Computed values

A Si atom (in ClHSi; bonded to H and Cl, and to N of the surface) of the adsorbed product of the step N-SiH2Cl* + H → N-SiHCl* + H2 (earlier: SiH2Cl2 binds at N-H and loses Cl as HCl) on β-Si3N4(0001) (6.0 NH2/nm², 6.0 NH/nm²) (adsorbed at a surface density of 0.67 × 10¹⁴ per cm²) was studied in PBEsol ΔSCF on r2SCAN+rVV10 geometries (remark: its lab check passed, but had no case like this; the product may have lower forms; less sure, as electrons probably drifted into a level that the hole pulls down), where its Si 2p3/2 BE (vs. E_vac of the adsorbate-free surface, one-point calibration to experiment) equals 105.36 eV and its ΔBE(Si 2p3/2) vs. the substrate peak equals 0.81 eV. An In atom (neighbours O at 2.13, 2.16, 2.16, 2.19, 2.22 and 2.27 Å; nearest metal In at 3.08 Å; 3.82 Å from the defect) at an O vacancy (charge +1; the missing O was bonded to 2 In and 2 Zn; nearest metals Zn at 2.2 Å, In at 2.2 Å, In at 2.3 Å, Zn at 2.5 Å and Zn at 3.5 Å) in a-In–Ga–Zn–O with cation ratio In:Ga:Zn = 2:1:1 was studied in r2SCAN (remark: not checked against measurements; a learned potential made the glass; it may ionize in a larger cell; this method's Ga and In couplings were 30 to 70% too small in two measured radicals; the isotropic part lacks core polarization; this form is never the stable one in HSE06), where its ¹¹⁵In isotropic hyperfine coupling constant equals 103 MHz, its ¹¹⁵In A-tensor principal value (smallest by absolute value) equals 102 MHz, its ¹¹⁵In hyperfine coupling tensor principal component (intermediate in magnitude) equals 103 MHz and its largest-magnitude eigenvalue of the In-115 hyperfine matrix equals 103 MHz. Within r2SCAN+rVV10//rev-vdW-DF2, breakdown of CHCHO already adsorbed on ruthenium (0001) into HCO* and CH* (remark: not checked against measurements) is found to have a ΔE_r (each adsorbed species calculated separately) of -0.29 eV. Within r2SCAN on r2SCAN+rVV10 geometries, one He atom in borophosphosilicate glass with three B and two P to 14 Si (modelled as Si28B6P4O75) (at one cell's lowest site, centred 3.08 Å from the nearest atom of the undisturbed glass, closest contact He to O 3.08 Å) (remark: not checked against measurements; the glass is a bond-switching model) is found to have a dissolution energy (referenced to the free gas, negative if favorable) of -0.01 eV. gaseous ZrCl4(py) (name: tetrachloro(pyridine)zirconium) was studied in ωB97X-D3(BJ), where its Hirshfeld charge on Zr equals 0.56 e, its Hirshfeld q_min(Cl) equals -0.21 e, its maximum Hirshfeld atomic charge q_max(Cl) equals -0.19 e and its Hirshfeld charge on the pyridine ligand equals 0.25 e. An In atom (bonded to 6 O; 2.82 Å from the defect) at interstitial H (charge -1; as a hydroxyl; nearest metals In at 2.7 Å, In at 2.8 Å, In at 2.8 Å, Ga at 2.8 Å and Ga at 2.9 Å) in low-density amorphous InGaZnO4 (4.75 g/cm³) was studied in HSE06 on r2SCAN geometries (remark: such values missed their lab check, which had only other elements; a learned potential made the glass; it may ionize in a larger cell; metals trap two of the electrons, and in HSE06 such forms are almost never as stable as charge +1; includes a lasting rearrangement of the glass), where its ¹¹⁵In quadrupole coupling C_Q (eQV_zz/h) equals 203 MHz. the sublimation 1/3 Sn3(Me)6S3(s) → SnC2H6S(g) (molecular solid, space group: P21/c, formula units per primitive cell: 8) was studied in r2SCAN-D4//rev-vdW-DF2 (remark: the same calculation in rev-vdW-DF2 missed its lab check on differences between like compounds), where its static-lattice sublimation energy equals 216.6 kJ mol⁻¹ and its sublimation enthalpy at 298 K from the static energy with a −2RT correction equals 211.7 kJ mol⁻¹. The reaction Ga* + 3 F* + 3 CH3OH(g) → Ga vacancy + Ga(OCH3)3(g) + 3 HF(g) at a top Ga atom (originally bonded to 5 F) on GaF3(01-12) at its fivefold site (2.01 nm² cell) was studied in ωB97M-V//r2SCAN+rVV10 (remark: r2SCAN+rVV10 missed its lab check on which materials etch), where its overall energy of reaction per atom etched equals 5.34 eV. Within r2SCAN+rVV10, one NH3 molecule in methylated silica glass (SiCOH) with three Si atoms per methyl group (simulation cell Si30C10O55H30) (saddle-point configuration at one amorphous cell's bottleneck, nearest atom 1.92 Å from the bottleneck center in the gas-free matrix, minimum penetrant–matrix distance N–H 2.20 Å) (remark: the glass is a bond-switching model) is found to have an overall charge on the molecule by Bader partitioning of 0.02 e, a maximum bond length in the molecule of 1.019 Å, a maximum atomic displacement of the glass of 0.60 Å and a strain energy stored in the glass of 0.07 eV. Within r2SCAN+rVV10, the reaction O-H* + Ru(chd)(CO)3 → O-Ru(CO)3(chd·H)* (Ru(chd)(CO)3 = tricarbonyl(1,3-cyclohexadiene)ruthenium) at a full inhibitor layer of bis(dimethylamino)dimethylsilane (bound by SiMe2(NMe2)2 + H* → SiC4H12N* + C2H7N; 0.7 per nm²) on SiOCH, modeled as methylated amorphous SiO2 with 2.8 Si-CH3 and 1.4 OH per nm² (lateral cell area: 1.45 nm²) (remark: not checked against measurements; from a constrained structure, not a true saddle; one patch of a glass that a learned potential made; the slab may have a lower form) is found to have a ΔE‡ relative to the separated reactants of 2.76 eV, an activation energy from the adsorbed state of 3.39 eV and a transition-state destabilization by the inhibitor (positive if raised), inhibited minus uninhibited surface at their respective best sites of 2.15 eV. Within r2SCAN, interstitial H near the interface of pseudomorphic Al0.25Ga0.75N on GaN(0001) (2.5 Å into the Al0.25Ga0.75N from interface 1, the Ga face, (0001), of GaN against Al0.25Ga0.75N, bonded to 1 Ga + 1 N at charge +1, bonded to 1 Al + 2 Ga at charge -1) (remark: one site in one model; shallow levels aren't counted; its depth differs with its charge) is found to have a thermodynamically stable charge state for E_F at the GaN valence band maximum of 1 e and a stable charge state at the CBM of GaN of -1 e. the dissociation of MoCl5* into MoCl4* and Cl* on the Si-terminated (112) surface of tetragonal MoSi2 precovered with 16.9 Si/nm² (simulation cell of 1.24 nm² in the surface plane) was studied in harmonic transition-state theory on r2SCAN+rVV10//rev-vdW-DF2 (remark: the same calculation in rev-vdW-DF2 missed its lab check on clean surfaces' barriers; the surface itself rearranges; the layer rearranges into a lower form than its reference; the layer has a lower arrangement that the search missed; counts from the reactant's rearranged layer; the top may be too high, as its layer is in a higher form than the reactant's; may be too fast, as any rise to the separated fragments isn't counted), where its log₁₀ of the forward rate constant k_f (s⁻¹) at 200 °C equals 4.1, its log₁₀ of the forward rate constant k_f (s⁻¹) at 300 °C equals 5.7 and its log₁₀ of the forward rate constant k_f (s⁻¹) at 400 °C equals 6.8.